DFT results

| compound | symmetry | case | experiment | theory | remark | result |
|---|---|---|---|---|---|---|
| TiTa2Ru | Immm | - | - | PET-MAD-S 1.6 (machine-learned potential) | without LO-TO splitting | highest zone-center phonon 258 cm-1 |
| TiPt2 | I4/mmm | - | - | r2SCAN+D3(BJ)+SOC | - | formation energy -0.88 eV/atom |
| K2InBiCl6 | R3 | +1.12% shear strain between [11-20] and [0001] | - | DFT-r2SCAN | - | lowest optical phonon at the zone centre (negative if imaginary) 46.88 cm⁻¹; mean electronic relative permittivity 3.388; long-wavelength refractive index (mean over directions) 1.841 |
| AgCuAl2Te4 | I-4 | +1% biaxial strain in the (100) plane | - | DFT-r2SCAN | - | volume 29.2 Å³/atom |
| As2CCa | R-3m, no. 166 | - | - | MS2 | - | calculated smallest direct gap 0.921 eV |
| Ga2S2Te | I41md, no. 109 | - | - | DFT-r2SCAN | without LO-TO splitting | highest zone-center phonon 384 cm-1 |
| Zr5VC6 | P-3m1 | - | - | PET-OMat-S (machine-learned potential) | without LO-TO splitting | highest zone-center phonon 661 cm-1 |
| Ge6ScZr2 | P6/mmm, no. 191 | - | - | AM05 | doubtful: it includes the strain energy of another functional's geometry | formation energy -0.24 eV/atom |
| S2Zr | R-3m, no. 166 | biaxially strained by +1.5% in the (0001) plane | - | rev-vdW-DF2 | - | volume 23.6 Å³/atom |
| Mg4N6NbTa | Cm, no. 8 | at p = 7.5 GPa | - | DD-RSH-CAM | - | calculated smallest direct gap 3.364 eV |
| chalcopyrite AgAlS2 | I-42d | - | - | PBEsol on HSE06 bands with spin–orbit coupling | - | electron mobility at 300 K (mean over directions) 329.5 cm²/(V s); electron mobility at 300 K (in the basal plane) 326.8 cm²/(V s); electron mobility at 300 K (along c) 334.8 cm²/(V s) |
| As2Ba3Br3PSr3 | Cm, no. 8 | - | - | DFT-HSE06 | doubtful: it includes the strain energy of another functional's geometry | energy of mixing from BaSrPBr and BaSrAsBr in the R3m structure 0.535 meV/atom |
| ordered Nb0.5Ta0.5W2 | Cmmm, no. 65 | - | - | DFT-r2SCAN | - | density of states within about 0.2 eV of the Fermi level 0.382 states/eV per atom; Drude plasma energy (mean over directions) 6.577 eV; resistivity times mean free path, ρλ (mean over directions) 10.28 10⁻¹⁶ Ω m² |
| tetragonal AgInSe2 | - | - | band gap = 1.18 eV | r2SCAN0 | - | calculated band gap 1.89 eV |
| AlBa2NbO6 | Fm-3m, no. 225 | at p = 3 GPa | - | DFT (LDA) | - | mean electronic relative permittivity 4.987; long-wavelength refractive index (mean over directions) 2.233; birefringence (extraordinary less ordinary index) 0.000 |
| CdZnSn2O6 | R3 | - | - | DFT-PBEsol | - | formation energy -1.53 eV/atom |
| AgPtCuAl | Pmmm | - | - | AM05 | - | formation energy -0.37 eV/atom |
| MgHfF6 | Fm-3m | - | - | DFT-PBEsol | - | Poisson's ratio (Hill average) 0.291; longitudinal speed of sound in a polycrystal 5.571 km/s; transverse speed of sound in a polycrystal 3.025 km/s; elastic Debye temperature 400.8 K |
| Ca2O4Si | Fddd, no. 70 | - | - | DFT-HSE06 | without LO-TO splitting | highest zone-center phonon 935 cm-1 |
| BiLiSr | P63/mmc, no. 194 | - | - | DFT-PBEsol | - | volume 28.6 Å³/atom |
| Ru2VZn | P4/mmm, no. 123 | at p = 12 GPa | - | DFT-r2SCAN | - | lowest optical phonon at the zone centre (negative if imaginary) 116.8 cm⁻¹ |
| Mn3Rh | Pm-3m, no. 221 | (001)-plane biaxial strain: +2.25%, cell clamped out of plane | unstrained Mn3Rh (cubic, Pm-3m): ordered moment = 3.5 μB (for Mn, 4.2 K) | PBEsol+SOC | - | density of states within about 0.2 eV of the Fermi level 1.458 states/eV per atom; largest spin moment on one atom 0.529 μB; largest orbital moment on one atom, in size 0.008 μB |
| LiInS2 | R-3m | - | LiInS2 (Pna21): refractive index = 2.4208 (single crystal, at 425 nm, greatest principal value, as-grown) | DFT-PBEsol | - | long-wavelength refractive index (mean over directions) 2.620 |
| B2BaMgS6Sr | Cm, no. 8 | biaxially strained by +2% in the (100) plane | - | PET-MAD-S 1.6 (machine-learned potential) | - | volume 22.5 Å³/atom |